Task: estimate the HSE06 ΔSCF on r2SCAN+rVV10 geometries result for a P atom (bonded to 3 H, and to Hf of the surface) of intact adsorbed PH3 on fluorinated monoclinic HfO2(001) surface with 7.6 bridging F atoms per nm² (0.95 nm⁻² coverage) (remark: its lab check passed, but had no case like this; one of several forms of this termination; the surface is metastable, as it has a lower form).
Answer: core-level P 2p3/2 binding energy (from the vacuum level of the adsorbate-free surface, calibrated to one measured line) 137.23 eV